Calculated properties

trigonal LiYbAg2Sb2 (P-3m1)
functional: PET-OMat-S (machine-learned potential)
E_f: -0.49 eV atom⁻¹

tetragonal ordered HfFeIrAl0.5Ga0.5 (P-4m2), (2,2) superlattice
functional: HSE06 hybrid DFT
volume: 14.5 Å^3/atom

PbTiS3 (Pm-3m)
functional: r2SCAN meta-GGA
calculated Eg: 0.00 eV

Ru4SiGe (Pmc21), 1 + 1 superlattice
functional: DFT (PBEsol)
calculated Eg: 0.00 eV

O1-NiO2 (P-3m1)
functional: rVV10
volume: 10.0 Å^3/atom

orthorhombic InAu2Sb (Amm2)
functional: BEEF-vdW
volume: 23.5 Å^3/atom

Sc4AuCuAgCd (R3m), 1 + 1 superlattice
functional: SevenNet-0 (machine-learned potential)
Debye characteristic temperature from elastic data: 156.3 K

GaVO4 (I-4)
functional: HSE06+BSE
binding energy of the first direct exciton: 2.706 eV
excitation energy of the lowest-lying bright excitonic state: 3.145 eV
lowest photon energy hν with α ≥ 10 μm⁻¹: 3.079 eV
R(589 nm): 8.916 %
589 nm refractive index: 1.851